First-principles data

- Ga2O3 in the amorphous phase, Ga atom (bonded to 5 O; to 4 O without the defect; 2.97 Å from the defect) at interstitial H (charge -1; as a hydroxyl; nearest metals Ga at 2.5 Å, Ga at 2.5 Å, Ga at 2.8 Å, Ga at 3.0 Å and Ga at 3.0 Å): LAK on r²SCAN geometries (remark: such values missed their lab check; a learned potential made the glass; metals trap two of the electrons, and in HSE06 such forms are almost never as stable as charge +1; includes a lasting rearrangement of the glass; the sign means little, as η is near 1) C_Q(⁷¹Ga) -18.1 MHz
- diamond cubic elemental silicon, defect pair of a copper interstitial and a substitutional zinc dopant (Cu_i–Zn_Si), charge 0, spin 1/2, about Cs symmetry, nucleus: Zn with 4 Si at 2.27 to 2.55 Å and 1 Cu at 2.32 Å, part of the defect, 2.55 Å from the atom with the most spin: DD-PBE0 on HSE06 geometries (remark: the isotropic part lacks core polarization) isotropic hyperfine coupling constant of ⁶⁷Zn -4.25 MHz, ⁶⁷Zn anisotropic hyperfine constant b (A∥ = a + 2b) 6.31 MHz
- HfO2 glass, reaction Hf-O + HF → Hf-F + H-O of one molecule with one Hf-O bond, at one 2.08 Å bond picked for a low transition state, with the attacked Hf bonded to 6 O, and the leaving O to 3 Hf at angles of 106° and 147° to the bond: r²SCAN on r²SCAN+rVV10 geometries (remark: the same calculation in r2SCAN+rVV10 missed its lab check on reaction energies; a learned potential made the glass; other bonds change too; the search is unsure in glasses with a metal; the molecule falls apart with no barrier; the attacked bond doesn't fully break) E(product) − E(empty glass) − E(free molecule) -0.94 eV
- SiO2 glass, reaction Si-O + CH3OH → Si-OCH3 + H-O of one molecule with one Si-O bond, at the bond with the lowest transition state found: rev-vdW-DF2 on r²SCAN+rVV10 geometries (remark: barely checked against measurements; a learned potential made the glass; probably about 0.2 eV too low, to judge by coupled cluster on molecules) reaction barrier measured from the molecule's most stable state beside the bond 0.44 eV
- reaction MoHCp(CO)3(g) + 10 N2O(g) → Mo(s) + 5 CO2(g) + 3 CO(g) + 3 H2(g) + 10 N2(g): CCSD(T) with measured sublimation enthalpies 298 K reaction enthalpy -29.29 eV
- gaseous NbI2, name: niobium diiodide: B2GP-PLYP-D3(BJ)//ωB97X-D3(BJ) (remark: not checked against measurements; probably a little low, as the bonds to iodine come out too short) EA (vertical) 1.66 eV, anion vertical electron detachment energy (VEDE) 1.97 eV
- amorphous 4:1:1 indium-gallium-zinc oxide, O atom (bonded to 1 In, 1 Ga and 1 Zn; 3.89 Å from the defect) at interstitial H (charge +1; as a hydroxyl; nearest metals Zn at 2.5 Å, In at 2.6 Å, Ga at 2.6 Å, In at 2.7 Å and In at 3.0 Å): HSE06 on r²SCAN geometries (remark: such values missed their lab check; a learned potential made the glass) nuclear quadrupole coupling constant C_Q of ¹⁷O 6.08 MHz
- gas-phase DEA pathway of Si(SiH3)F3 with SiF3⁻ as the ionic fragment and SiH3 as the neutral fragment: PBE0-D3(BJ)//ωB97X-D3(BJ) (remark: not checked against measurements) thermodynamic energy threshold E_thr at 0 K 1.14 eV
- gas-phase dissociative ionization e⁻ + Si(CH2SiMe3)Cl3 → Si(CH2SiMe3)Cl2⁺ + Cl + 2 e⁻: PBE0-D3(BJ)//ωB97X-D3(BJ) (remark: not checked against measurements) thermodynamic energy threshold E_thr at 0 K 11.39 eV
- boron nitride (BN) (space group #194), layered hexagonal structure, in tension along [0001], other stresses relaxed: r²SCAN+rVV10 ε_trans (⊥ load, ⊥ [2-1-10]) at ε_axial = +15% 0.0 %, ε_trans (⊥ load, ⊥ [2-1-10]) at ε_axial = +17.5% 0.0 %, ε_trans (⊥ load, ⊥ [2-1-10]) at ε_axial = +20% 0.0 %
- rutile TiO2 with 1 Sc for Ti and 1 P for Ti in 8 formula units, lowest arrangement found, stress-free, space group Cm, the ideal rutile cell's axes a ≤ b, single domain at 0 K and fixed strain: DFT-LDA (remark: the same calculation in r2SCAN+rVV10 missed its lab check; the cell is polar, so this may be a frozen ferroelectric's response; undoped rutile TiO2 comes out much too soft) orientationally averaged static dielectric constant 88.9, static dielectric constant along a 97.7, b-axis static k value 97.7, static permittivity parallel to the c axis 71.2
- substitutional N at the O site in a-InGaZnO with In:Ga:Zn = 4:2:3, at an O site originally bonded to Zn at 1.90 Å, In at 2.05 Å, In at 2.19 Å, Fermi level at the conduction band minimum, against ½N2 and ½O2: DD-PBE0 (remark: a learned potential made the glass; not checked against measurements, and a related check on crystals missed; a single hole may be bound too weakly; one site in one model; may include the glass's own relaxation) E_f (q = 0) 4.57 eV
- low-density amorphous InGaZnO4 (5.24 g/cm³), O atom (bonded to 1 In, 1 Ga and 1 Zn; 3.58 Å from the defect) at interstitial H (charge -1; as a hydroxyl; nearest metals Ga at 2.4 Å, Zn at 2.8 Å, In at 2.9 Å, Ga at 3.0 Å and Ga at 3.2 Å): HSE06 on r²SCAN geometries (remark: such values missed their lab check; a learned potential made the glass; it may ionize in a larger cell; metals trap two of the electrons, and in HSE06 such forms are almost never as stable as charge +1; includes a lasting rearrangement of the glass) nuclear quadrupole coupling constant C_Q of ¹⁷O 5.06 MHz
- clean W(110) surface, reaction Mo(NtBu)2(NMe2)2 → Mo(NtBu)(NMe2)2* + NtBu* (Mo(NtBu)2(NMe2)2 = bis(tert-butylimido)bis(dimethylamido)molybdenum) at a full inhibitor layer of aniline (bound by aniline → C6H6N* + ½ H2; 2.0 per nm²), 1.48 nm² cell, gas at 10 Pa: transition-state theory on r²SCAN+rVV10 (remark: not checked against measurements; an unconfirmed saddle; with estimated vibrations) lg(r_net / s⁻¹) per site, competing pathways excluded, T = 150 °C -21.6, lg(r_net / s⁻¹) per site, competing pathways excluded, T = 250 °C -18.8, lg(r_net / s⁻¹) per site, competing pathways excluded, T = 350 °C -16.8
- clean Ru(0001) compared with amorphous HfO2 with an OH density of 6.7 nm⁻², initial uptake of bis(ethylcyclopentadienyl)ruthenium after the inhibitor butanal (100 Pa; a full layer wherever it stays), precursor at 10 Pa: transition-state theory on r²SCAN+rVV10 (no better than guessing on published processes) (remark: this method missed its lab check on sticking probabilities; first steps on ideal surfaces, not a film's selectivity; one patch of a glass that a learned potential made; this approach missed its lab check on selectivity; uptake on HfO2 is rough; uptake on Ru(0001) is rough) log10 of the Ru(0001)/HfO2 uptake rate ratio at 250 °C 1.9, log10 of the Ru(0001)/HfO2 uptake rate ratio at 350 °C 1.5
- gas-phase ion-pair formation e⁻ + RhCp(CO)(PH3) → RhCp(PH3)⁻ + CO⁺ + e⁻: ωB97M-V//ωB97X-D3(BJ) (remark: not checked against measurements) thermodynamic energy threshold E_thr at 0 K 15.50 eV
- peroxide center from intrinsic hole trapping (q = +2) in amorphous indium-gallium-zinc oxide with a metal atom ratio of 1:4:1, on atoms within a few Å of an O site at the top of the valence band, originally bonded to Ga at 1.80 Å, In at 2.07 Å, Zn at 2.09 Å: HISS (remark: a learned potential made the glass; not checked against measurements, and a related check on crystals missed; one site in one model; includes a lasting rearrangement of the glass) (+2/0) thermodynamic transition level below the conduction band edge 2.45 eV, (+2/0) thermodynamic transition level above the valence band edge 1.49 eV
- amorphous Si40O40N18C10H14 cell representing SiOCN with 11 at.% H, reaction Si-C + HF → Si-F + H-C of one molecule with one Si-C bond, at one 1.84 Å bond picked as typical, with the attacked Si bonded to 1 O and 3 C, and the leaving C to 2 H and 2 Si at angles of 105°, 109° and 114° to the bond: r²SCAN+rVV10 (remark: the glass is a bond-switching model) ZPVE contribution to the reactant-complex energy (w.r.t. the infinitely separated molecule and glass) 0.11 eV, zero-point energy (ZPE) contribution to the transition state energy, referenced to the isolated molecule and the empty glass -0.04 eV, ZPVE contribution to the reaction energy ΔE_r (w.r.t. the gas-phase reactant and guest-free glass) 0.13 eV
- CCN* → CN* + C* on Ru(10-15): harmonic transition-state theory on rev-vdW-DF2 (remark: this method missed its lab check on barriers) decadic logarithm of the forward rate coefficient in s⁻¹ at 200 °C 1.6, decadic logarithm of the forward rate coefficient in s⁻¹ at 300 °C 3.6, decadic logarithm of the forward rate coefficient in s⁻¹ at 400 °C 5.0, log10 of the reverse reaction rate per site in s⁻¹ at unit coverages and 300 °C -3.5
- layer of atomic N on the Rh(111) surface, 10.6 N atoms/nm²: RPBE on rescaled rev-vdW-DF2 geometries (remark: the same calculation in rev-vdW-DF2 missed its lab check on pure metals; metastable, as a structure with two adatoms bonded lies lower) mean adsorption energy per N atom (N taken from gaseous NH3 minus 3/2 H2, negative if exothermic) 1.42 eV
- organosilicate glass (SiCOH) with two methyl groups to three Si (modelled as Si27C18O45H54), reaction Si-O + NH3 → Si-NH2 + H-O of one molecule with one Si-O bond, at one 1.63 Å bond picked for a low product, with the attacked Si bonded to 3 O and 1 C, and the leaving O to 2 Si at an angle of 138° to the bond, with the molecule beside it, before it reacts: r²SCAN+rVV10 (remark: the glass is a bond-switching model) partial charge of the attacked silicon from Bader analysis 3.13 e, QTAIM charge of the leaving O atom -1.64 e, q_Bader(N of the molecule) -1.32 e, Bader charge q(H) of the transferred atom 0.45 e
- RuAl (110) surface, bare before adsorption, with 12.0 × 10¹⁴ O atoms/cm² adsorbed, 1.00 nm² cell: r²SCAN+rVV10 (remark: a rebuilt layer, which a real surface needn't reach; from a provisional projection; r2SCAN+rVV10's magnetism here may be an artefact; this coverage is unstable against its neighbours, or a lower structure was missed) average ICOHP of uncleaved aluminum–ruthenium back bonds before the surface is modified (raised surface Al with 3 added O attached) -2.08 eV, average ICOHP of the intact Al–Ru back bonds after modification for a lifted surface Al atom bonded to 3 added O -1.55 eV
- missing O atom near the interface of amorphous Al2O3 with amorphous InGaZnO4, 2.0 Å into the amorphous Al2O3 from interface 1, total charge +2, reaction: H in the O vacancy + H on a nearby anion → the vacancy + H2: r²SCAN + transition-state theory with a kT/h prefactor (remark: one path at one site in one model; not checked against measurements) order of magnitude, log10(k/s⁻¹), of the forward rate with zero-point vibrational energy correction at 125 °C -3.3, order of magnitude, log10(k/s⁻¹), of the forward rate with zero-point vibrational energy correction at 400 °C 3.6, log10(k_rev/s⁻¹) with zero-point energy correction at 125 °C 8.2, log10(k_rev/s⁻¹) with zero-point energy correction at 400 °C 10.3
- Pt(111) with a terrace Cl coverage of 3.7 nm⁻², etch step *PtCl3 + *Cl → PtCl4(g) (the Pt is an adatom, and takes Cl from the terrace), 1.07 nm² cell: r²SCAN+rVV10 (remark: its electronic state is in doubt) Pt-Cl separation at the saddle point (bond formed in the reaction) 2.66 Å, Pt–Cl separation at the saddle point (shortest of 3 bonds broken in the reaction) 2.73 Å, length of the longest of 3 scissile Pt-Cl bonds in the transition-state geometry 4.48 Å, ν_imag of the transition state (lower bound) 101 cm-1